Computed values

Formula; Symmetry; Method; net spin moment [μ_B/atom]
Fe5Sn; P-3m1; DFT-HSE06; 2.32